- LuAlWO6 (P312): PBEsol C13 110.6 GPa, C33 214.2 GPa, C44 89.05 GPa, Voigt-Reuss-Hill Poisson ratio ν_VRH 0.289, isotropic aggregate VP 6.044 km/s, transverse wave speed cT in a polycrystalline solid 3.294 km/s
- PtMnS4 (P2/m): rVV10 (remark: not the ground state) shear modulus (VRH average) 26.20 GPa, polycrystalline Young's modulus (Hill) 65.41 GPa, largest single-site spin moment (m_max) 2.857 μ_B, Voigt-Reuss-Hill Poisson ratio ν_VRH 0.248
- Sb2SO6 (C2/c): r²SCAN (remark: doubtful: two programs disagree under PBEsol) average volume per atom 14.3 Å3/atom
- RuNi8 (I4/mmm): PBEsol average volume per atom 10.8 Å3/atom
- CuZnGaSe3 (Cm): TASK theoretical energy band gap 0.96 eV
- half-Heusler TiCoSb (F-43m): PET-OMAD-S (machine-learned potential) average volume per atom 16.4 Å3/atom
- MgCd2ZnO4 (Imma): PBEsol lowest zone-center optical phonon frequency (negative if imaginary) 99.65 cm⁻¹
- Cs2Al2As2S (C2/m), 2 GPa: r²SCAN lowest zone-center optical phonon frequency (negative if imaginary) 56.99 cm⁻¹